Within r2SCAN+rVV10, Ba3Au2P4 (space group C2/m) is found to have a wavelength (dip in reflectance) of 410 nm and a reflectance (dip in reflectance) of 33 %.
tetragonal Ir2La2Ca (space group #127) was studied in DFT-r2SCAN, where its wavelength (dip in reflectance) equals 560 nm and its reflectance (dip in reflectance) equals 52 %.
monoclinic Pd6RuNb2 (space group #12) was studied in DFT-r2SCAN, where its wavelength (dip in reflectance) equals 470 nm and its reflectance (dip in reflectance) equals 60 %.
Within DFT-r2SCAN, trigonal SnRh3Ti2 (space group #164) is found to have a wavelength (dip in reflectance) of 540 nm and a reflectance (dip in reflectance) of 45 %.
orthorhombic ZnTi2 (space group #63) was studied in DFT-r2SCAN, where its wavelength (dip in reflectance) equals 400 nm and its reflectance (dip in reflectance) equals 45 %.
Within DFT-r2SCAN, tetragonal Pt2Pd6Zr (space group #136) is found to have a wavelength (dip in reflectance) of 480 nm and a reflectance (dip in reflectance) of 54 %.
cubic Mo4TiHf (space group #216) was studied in DFT-r2SCAN, where its wavelength (dip in reflectance) equals 440 nm and its reflectance (dip in reflectance) equals 59 %.
Within DFT-r2SCAN, rhombohedral ZnPt2Ca (space group #166) is found to have a wavelength (dip in reflectance) of 610 nm and a reflectance (dip in reflectance) of 50 %.
Within DFT-r2SCAN, Mg2HfPt9 (space group P4/mmm) is found to have a wavelength (dip in reflectance) of 680 nm and a reflectance (dip in reflectance) of 52 %.
Within DFT-r2SCAN, orthorhombic Ir5VTi6 (space group #65) is found to have a wavelength (dip in reflectance) of 430 nm and a reflectance (dip in reflectance) of 49 %.
monoclinic Sc3SbSe2 (space group #15) was studied in DFT-r2SCAN, where its wavelength (dip in reflectance) equals 720 nm and its reflectance (dip in reflectance) equals 24 %.
tetragonal SnMgCu2Se4 (space group #111) was studied in DFT-r2SCAN, where its wavelength (dip in reflectance) equals 520 nm and its reflectance (dip in reflectance) equals 22 %.
tetragonal Ru2MoV (space group #123) was studied in DFT-r2SCAN, where its wavelength (dip in reflectance) equals 520 nm and its reflectance (dip in reflectance) equals 63 %.
cubic ZnCuIrTi (space group #216) was studied in DFT-r2SCAN, where its wavelength (dip in reflectance) equals 400 nm and its reflectance (dip in reflectance) equals 47 %.
Within DFT-r2SCAN, orthorhombic Ga4ZrY (space group #71) is found to have a wavelength (dip in reflectance) of 460 nm and a reflectance (dip in reflectance) of 47 %.
Within DFT-r2SCAN, tetragonal IrNi2Mn (space group #123) is found to have a wavelength (dip in reflectance) of 700 nm and a reflectance (dip in reflectance) of 60 %.
Within DFT-r2SCAN, CaMgAu2Al2 (space group P-3m1) is found to have a wavelength (dip in reflectance) of 490 nm and a reflectance (dip in reflectance) of 44 %.
tetragonal Al6RhSr (space group #123) was studied in DFT-r2SCAN, where its wavelength (dip in reflectance) equals 610 nm and its reflectance (dip in reflectance) equals 49 %.
Within DFT-r2SCAN, orthorhombic Ag2Yb (space group #74) is found to have a wavelength (dip in reflectance) of 700 nm and a reflectance (dip in reflectance) of 66 %.
tetragonal Pd4La2GeSb3 (space group #115) was studied in DFT-r2SCAN, where its wavelength (dip in reflectance) equals 690 nm and its reflectance (dip in reflectance) equals 45 %.
Within DFT-r2SCAN, orthorhombic Al3Y2Si4 (space group #64) is found to have a wavelength (dip in reflectance) of 440 nm and a reflectance (dip in reflectance) of 61 %.
cubic Fe4ZrMg (space group #216) was studied in DFT-r2SCAN, where its wavelength (dip in reflectance) equals 440 nm and its reflectance (dip in reflectance) equals 47 %.
Within DFT-r2SCAN, hexagonal Sc4GaC2Bi (space group #187) is found to have a wavelength (dip in reflectance) of 400 nm and a reflectance (dip in reflectance) of 36 %.
Within r2SCAN+rVV10, tetragonal Bi2PtLa (space group #129) is found to have a wavelength (dip in reflectance) of 480 nm and a reflectance (dip in reflectance) of 42 %.
HfRhCuZn (space group I-4m2) was studied in DFT-r2SCAN, where its wavelength (dip in reflectance) equals 460 nm and its reflectance (dip in reflectance) equals 45 %.
Within r2SCAN+rVV10, monoclinic Pa6P2Te3S (space group #12) is found to have a wavelength (dip in reflectance) of 520 nm and a reflectance (dip in reflectance) of 29 %.
hexagonal Al5Ca (space group #191) was studied in DFT-r2SCAN, where its wavelength (dip in reflectance) equals 600 nm and its reflectance (dip in reflectance) equals 70 %.
tetragonal SnMoTi2 (space group #123) was studied in DFT-r2SCAN, where its wavelength (dip in reflectance) equals 460 nm and its reflectance (dip in reflectance) equals 51 %.
PaNi2H6 (space group P6/mmm) was studied in DFT-r2SCAN, where its wavelength (dip in reflectance) equals 670 nm and its reflectance (dip in reflectance) equals 36 %.
orthorhombic Pd3Ti2 (space group #63) was studied in DFT-r2SCAN, where its wavelength (dip in reflectance) equals 720 nm and its reflectance (dip in reflectance) equals 45 %.
MgZrCu (space group I4mm) was studied in DFT-r2SCAN, where its wavelength (dip in reflectance) equals 510 nm and its reflectance (dip in reflectance) equals 43 %.
rock-salt HoPo was studied in r2SCAN+rVV10, where its wavelength (dip in reflectance) equals 510 nm and its reflectance (dip in reflectance) equals 14 %.